First-principles data

At the harmonic transition-state theory on RPBE//rev-vdW-DF2 level, the reaction Ni(Me-amd)2* → Ni(CH3NC(CH3)NCH2)(Me-amd)* + H* on Al/Ni-terminated NiAl(110) precovered with 1.8 CH3CH(CH2)CH3 per nm² (1.64 nm² cell, Me-amd: N,N'-dimethylacetamidinate) (remark: may be too fast, as any rise to the separated fragments isn't counted) shows a log10 of the forward rate coefficient in s⁻¹ at 200 °C of -2.0, a log10 of the forward rate coefficient in s⁻¹ at 300 °C of 0.6, a log10 of the forward rate coefficient in s⁻¹ at 400 °C of 2.4 and a log₁₀ of the reaction probability per gas-surface collision at 300 °C, without blocking by the layer of -14.9.
According to DD-PBE0 on HSE06 geometries, the V_N–Si_B complex in c-boron nitride (charge -1, spin 1/2, about C1 symmetry, nucleus: Si with 3 N at 1.89 to 1.97 Å and 3 B at 2.00 to 2.14 Å, part of the defect, 2.14 Å from the atom with the most spin) has an integrated spin magnetization in the atom's Voronoi volume of 0.188 electrons.
At the DD-r2SCAN level, the H_i–V_Si complex in β-silicon nitride (net spin 0 μB at charge +1 and 1 μB at charge 0, in a metastable form at charge 0) (remark: the same atoms are lower as another defect) shows a mass-weighted lattice relaxation ΔQ between the +1 and 0 charge states of 1.65 amu^½ Å and a largest shift in atomic position between the relaxed +1 and 0 charge states of 0.31 Å.
According to r2SCAN + harmonic transition-state theory, oxygen vacancy (V_O) close to the interface between amorphous La2O3 and amorphous SiO2 (1.2 Å into the amorphous SiO2 from interface 1, total charge 0, reaction: Si-Si + HF → Si-F + H-Si) (remark: one path at one site in one model; may include a change elsewhere in the stack; the products have a lower arrangement; only H's modes are counted; no tunnelling; not checked against measurements) has a hydrogen/deuterium rate ratio of the back reaction at 125 °C of 2.5 and a hydrogen/deuterium rate ratio of the back reaction at 400 °C of 1.8.
At the DFT-HSE06 level, an O vacancy close to the o-HfO2(100)/a-Al2O3 heterointerface (0.1 Å into the amorphous Al2O3 from interface 2, at a site bonded to 2 Al + 2 Hf) (remark: one site in one model; a lower structure may be missing; this method missed its lab check) shows a Fermi energy, from the orthorhombic HfO2 VBM, at which charge states +2 and 0 are equally stable of 4.24 eV, a (+2/0) charge transition level relative to the o-HfO2 CBM, measured downward of 1.79 eV, an ε(+2/0) − E_VBM, a-Al2O3 of 3.75 eV and a separation between the amorphous Al2O3 conduction-band edge and the +2/0 trap level, E_C − E_t of 1.69 eV.
At the DFT-r2SCAN level, an O atom (bonded to 2 In, 1 Ga and 1 Zn; 3.55 Å from the defect) at an O vacancy (charge 0; the missing O was bonded to 3 In and 1 Zn; nearest metals In at 2.0 Å, In at 2.1 Å, Zn at 2.5 Å, In at 2.7 Å and Zn at 2.9 Å) in non-crystalline In–Ga–Zn oxide with [In]:[Ga]:[Zn] = 3:1:1 (remark: such values missed their lab check; a learned potential made the glass; it may ionize in a larger cell; the sign means little, as η is near 1) shows a C_Q(¹⁷O) of -2.09 MHz and an EFG asymmetry parameter η of 0.92.
According to HSE06 on r2SCAN geometries, an In atom (bonded to 5 O at 2.05 to 2.19 Å) in a-InZnO (In:Zn = 5:1) (defect-free, quenched sample 7) (remark: such values missed their lab check, which had only other elements; a learned potential made the glass; the sign means little, as η is near 1) has a ¹¹⁵In quadrupolar coupling constant C_Q of 174 MHz.
According to transition-state theory on r2SCAN on r2SCAN+rVV10 geometries, one N2 molecule in Sc2O3 glass (remark: not checked against measurements; a learned potential made the glass; for the intact gas, which may also react with the glass; uncertain by an order of magnitude or more; a real film may be far more permeable; in some cells a lower path may be missing, or the gas is partly an ion, which semilocal DFT favours, or one of the path's saddles is unconfirmed, so the barrier may be too low) has a dilute-gas permeability at 25 °C (log10 of the value in mol/(m s Pa), median of 5 cells) of -92.3, a dilute-gas permeability at 200 °C (log10 of the value in mol/(m s Pa), median of 5 cells) of -63.9 and a dilute-gas permeability at 400 °C (log10 of the value in mol/(m s Pa), median of 5 cells) of -49.5.
According to PBE0-D3(BJ)/SMD//B3LYP-D4, the hydrolysis of the Si-Si bond in Si(OH)3-SiH(SiH3)2 (a cluster model of silicon) in aqueous solution (3 further explicit waters, in pure water, associative path) (remark: this method missed its lab check) has a Gibbs free energy barrier at 25 °C (largest rise from the reactants or any preceding minimum) of 79.7 kJ/mol and a log10 of the Eyring rate constant per bond (s⁻¹) in pure water at 25 °C of -1.2.
According to optB88-vdW//rev-vdW-DF2, the reaction HCOOH* → HCO* + OH* on Ir(211) precovered with 12.8 F per nm² (1.09 nm² cell) (remark: the same calculation in rev-vdW-DF2 missed its lab check on clean surfaces' barriers; the barrier may be too high, as the path starts above the reactants' lowest state; the layer rearranges into a higher form than its reference, and a lower one may exist) has a forward barrier E_a,fwd, referenced to the adsorbed reactant of 1.89 eV, an apparent activation barrier, referenced to the gas-phase reactant of 0.70 eV and a change in transition-state energy from the clean surface, with both energies relative to the gas of 1.35 eV.
At the r2SCAN ΔSCF on r2SCAN+rVV10 geometries level, a surface Si atom (bonded to O and 2 C; 1.4 Å below the adsorbate-free surface's top heavy atom) beside reacted atomic H (turned into CH4 (with CH3 from the slab, with no bond to the surface)) on TMS-functionalized α-cristobalite SiO2(101) with 2.4 O-TMS and 2.4 OH per nm² (coverage 0.61 per nm²) (remark: its lab check passed, but had no case like this; one of several forms of this termination; other products may be lower) shows an E_B(Si 2p3/2) (adsorbate-free surface E_vac = 0, calibrated to one experimental line) of 106.10 eV, a Si 2p3/2 binding energy shift relative to the substrate peak of -1.74 eV, a ΔBE_initial(Si 2p3/2) vs. substrate peak of -1.39 eV and a Si 2p3/2 final-state shift vs. the substrate line of -0.35 eV.
At the DFT-r2SCAN level, an O atom (bonded to 2 In and 2 Zn; 2.75 Å from the defect) at an O vacancy with one H 3.4 Å away (charge -1; as H on metal; the missing O was bonded to 3 In and 1 Zn; the metals nearest to the vacant site are In at 1.7 Å, Zn at 2.0 Å, Zn at 2.2 Å, Zn at 2.7 Å and Zn at 3.0 Å) in a-InZnO (In:Zn = 1:3) (remark: not checked against measurements; a learned potential made the glass; it may ionize in a larger cell; metals trap two of the electrons, and in HSE06 such forms are almost never as stable as charge +1; without the cell's charged background, about 0.2 eV higher per unit of positive charge; with the core hole its sign may differ) shows an O 1s XPS binding energy shift (initial-state approximation) referenced to the mean of all O sites in the defect-free film of 0.28 eV and an initial-state contribution to the O 1s binding energy shift, referenced to the same atom with no defect present of 0.28 eV.
According to DFT-PBEsol, a single W adatom on Mn-substituted Cu(111) (Mn in 1/4 of the top layer) (remark: functionals disagree on its spin; the added element's arrangement is assumed) has a shortest interatomic distance to Cu at the top of the lowest hopping barrier of 2.32 Å, a perpendicular height at the transition state for the most favourable hop, referenced to the clean surface's highest atom of 1.56 Å, a net Bader charge at the saddle point of the lowest-energy hopping path of 0.16 e and an abs(μ_spin) on the adatom (Hirshfeld, easiest-hop saddle) of 2.20 Bohr magnetons.
According to DFT-HSE06, an O vacancy with added 2 F near the interface of SiO2 on Si0.75Ge0.25(001) strained to Si (0.4 Å into the amorphous SiO2 from interface 1) (remark: one site in one model; not checked against measurements) has a passivation reaction energy relative to F2 molecules, with the Fermi level at Si0.75Ge0.25 midgap (negative if exothermic) of -8.29 eV and a passivation reaction energy (negative if exothermic) from 2 HF, releasing H2 (Fermi level at mid-gap of Si0.75Ge0.25) of -2.48 eV.
At the PBE0-D3(BJ)/SMD//B3LYP-D4 level, the aqueous oxidation of the Si-Si bond of SiH2F-SiH3 (a cluster model of silicon) by H2SO5 (3 further explicit waters, etchant at 1 mol/L, its parts already together, an alternative to the lowest path found, one-step oxidation) (remark: this method missed its lab check) shows a Gibbs free energy barrier at 25 °C (largest rise from the reactants or any preceding minimum) of 81.0 kJ/mol.
At the r2SCAN+rVV10 level, the reaction Cl(g) + H* → HCl(g) (abstraction by a radical) at a surface C atom on (000-1) face of 4H-SiC terminated by hydrogen (0.98 nm² cell) (remark: this method missed its lab check on barriers; a state is metallic, and so sensitive to the k-mesh; no saddle was found; the surface has already gained unpaired spins) shows an activation energy from the adsorbed state of 0.86 eV.
According to DFT-r2SCAN, CdSe (F-43m) (in tension along [100], other stresses relaxed) has a [010] lateral strain at a longitudinal tensile strain of 15% of -5.7 %, a [010] lateral strain at a longitudinal tensile strain of 17.5% of -6.5 %, a [010] lateral strain at a longitudinal tensile strain of 20% of -7.3 %, a [010] lateral strain at a longitudinal tensile strain of 22.5% of -7.9 % and a [010] lateral strain at a longitudinal tensile strain of 25% of -8.6 %.
According to DFT-r2SCAN, N replacing one Ge atom near the interface of the GeO2/Ge(001) stack after H addition (4.0 Å into the Ge from interface 1) (remark: one site in one model; not checked against measurements) has a binding energy referenced to interstitial hydrogen 6.3 Å inside the germanium (positive when bound, Fermi level at the germanium valence band edge) of 2.08 eV, an E_bind w.r.t. interstitial H lying 6.3 Å into the Ge (mid-gap Fermi energy in Ge, positive for exothermic binding) of 2.08 eV and an E_b (relative to H_i at 6.3 Å depth in Ge, E_F = E_C of Ge, positive if bound) of 1.88 eV.
At the r2SCAN+rVV10 level, the etch step (*Ge)2(*GeBr)GeBr + Br2(g) → (*Ge)(*GeBr)GeBr2 + *GeBr (Br2 breaking the Ge-Ge back bond) on Br/Ge(100)-(2×1) with Br-Ge-Ge-Br dimers (1.28 nm² cell) (remark: its k-points omit Γ, so the gap may be too wide) shows a highest occupied level of the slab relative to the vacuum level before reaction of -6.04 eV, a vacuum-aligned LUMO level of the starting slab of -4.78 eV, a highest occupied energy level of the slab relative to vacuum after the reaction step and removal of any gaseous product of -6.10 eV and an E_LUMO − E_vac of the slab (after the step, any gaseous product desorbed) of -4.96 eV.
At the DFT-r2SCAN level, an O atom (of a hydroxyl; neighbours Zn at 2.10 Å (which has 4 O), In at 2.24 Å (6 O), In at 2.30 Å (6 O); H at 0.984 Å; 0.98 Å from the defect) at interstitial H (charge +1; as a hydroxyl; nearest metals Zn at 2.4 Å, Zn at 2.4 Å, In at 2.5 Å, In at 2.6 Å and In at 2.7 Å) in non-crystalline In–Ga–Zn oxide with [In]:[Ga]:[Zn] = 2:1:3 (remark: such values missed their lab check; a learned potential made the glass) shows a C_Q(¹⁷O) of -5.46 MHz and an EFG asymmetry parameter η of 0.56.
At the r2SCAN on r2SCAN+rVV10 geometries level, B substituting for Zn at the 180° domain wall on (21-30) in wurtzite ZnO (an IDB* with a kink every 2½ cells, whose step moves those kinks, charge +1, one defect per 89 Å² of wall) (remark: not checked against measurements) shows a domain-wall motion barrier without the defect, for the same wall area of 0.486 eV.
At the DFT-HSE06 level, a Sn_Hf center in tetragonal hafnium oxide shows a d_min(Sn–O), q = 0 of 1.99 Å, a Sn dopant offset from the lattice site at q = 0 of 0.03 Å, a d_min(Sn–O), q = -2 of 2.36 Å and a Sn dopant offset from the lattice site at q = -2 of 0.01 Å.
According to DFT (LDA), wurtzite ZnO doped with Al (4.17% of cation sites), charge-compensated by cation vacancies (2.08% of cation sites) (stress-free, one quasi-random Zn45Al2O48 cell) (remark: not checked against measurements) has a k_t^2 of 8.5 %.
At the r2SCAN on HSE06 geometries level, the H_i–Ti_Mg complex in magnesium oxide (charge -1, spin 1, about C3v symmetry) shows a N↑ − N↓ summed over all H atoms of 0.05 electrons, a N↑ − N↓ summed over all Mg atoms of 0.08 electrons, a N↑ − N↓ summed over all O atoms of 0.25 electrons and a N↑ − N↓ summed over all Ti atoms of 1.62 electrons.
At the DFT-r2SCAN level, one O atom captured by the B monovacancy in tantalum diboride (P6/mmm) (O next to 1 B) (remark: not checked against measurements; the real crystal is probably full of vacancies, unlike this ideal one) shows a binding energy E_b between the vacancy and the O interstitial (zero-point vibrations omitted, positive if binding is favourable) of 0.54 eV and a binding energy E_b between the vacancy and the O interstitial (zero-point vibrations included, positive if binding is favourable) of 0.57 eV.
At the LAK ΔSCF on r2SCAN geometries level, an N atom (bonded to 6 Ti at 2.12 to 2.27 Å; 2.9 Å from the defect's centre; 2.2 Å into the electrode from the electrode's outer plane) at O on N's site (in the electrode's outer plane) in a stack of amorphous ZrO2 between TiN(001) electrodes with 5.2 more O per nm² (remark: atoms' shifts narrowly missed their lab check; one small model of the interface) shows a change in the same atom's N 1s binding energy on introducing the defect of 0.08 eV.
At the HSE06//r2SCAN+rVV10 level, the fluorinated rutile GeO2(110) surface (5.6 terminal and 5.6 bridging F per nm²) after adsorption of 3.7 HF per nm² (1.07 nm² cell) (remark: a rebuilt layer, which a real surface needn't reach; sensitive to the slab's thickness) shows a VBM of the upper half of the slab vs. vacuum of -10.41 eV and an E_CBM − E_vac for the slab's top half of -6.30 eV.
At the r2SCAN+rVV10 level, the etch step CF4(g) → CF (on 3 Ta) + 3 F (each on 3 Ta) (CF4 breaking its C-F bond) on pristine Ta(110) surface (1.23 nm² cell) shows a ΔZPE of activation from the adsorbed state of -0.07 eV, a zero-point energy correction to the transition-state energy, relative to the separated reactants of -0.06 eV, a zero-point energy correction to the pre-reaction adsorption energy of 0.01 eV and a zero-point contribution to the reaction energy, referenced to the separated reactants and taken to the product of -0.16 eV.
According to DFT-PBEsol, Ru randomly substituted for Mo in molybdenum (Im-3m) (3.0 per 100 lattice sites) has a g(E_F), electronic density of states per atom at the Fermi level of 0.68 states/(eV atom).
According to LDA + Landauer transport, the (44-83) boundary between twin-related grains of WC-type TaN (remark: the same calculation in r2SCAN missed its lab check on pure metals' clean boundaries; a lower structure may exist; sensitive to the cell, as the crystal has few channels; its magnetic state is unsure) has an AR of 37.9 fΩ m², an average electron reflection coefficient of 63.3 % and a specific Landauer conductance (per unit area) of 0.01668 ×10¹⁵ S/m².
At the transition-state theory on HSE06-D3(BJ)//r2SCAN+rVV10 level, the reaction GeH4(g) + H* → GeH3* + H2(g) (exchange with a surface group; the molecule's Ge atom gives one of its own H atoms to the leaving group, and takes the surface's) at a surface N atom on AlN(000-1) covered with H (H on three top atoms in four, 1.00 nm² cell) (remark: not checked against measurements; a lower path may exist) shows a log10 of the reaction rate per free site (s⁻¹) from the gas phase at 1 Torr and 1100 °C of -2.2, a log10 of the reaction rate per free site (s⁻¹) from the gas phase at 1 Torr and 1350 °C of -0.7, a log10 of the reaction rate per free site (s⁻¹) from the gas phase at 1 Torr and 1600 °C of 0.4, a base-10 logarithm of the rate constant (in s⁻¹) for surmounting the barrier from an intermediate at 1100 °C of 2.5, a base-10 logarithm of the rate constant (in s⁻¹) for surmounting the barrier from an intermediate at 1350 °C of 4.3 and a base-10 logarithm of the rate constant (in s⁻¹) for surmounting the barrier from an intermediate at 1600 °C of 5.6.
At the DFT-HSE06 level, Ti_W in free-standing monolayer 2H-WSe2 under 2% biaxial compressive strain (remark: not checked against measurements) shows a formation enthalpy of the neutral defect with respect to hcp Ti and bcc W of -0.46 eV.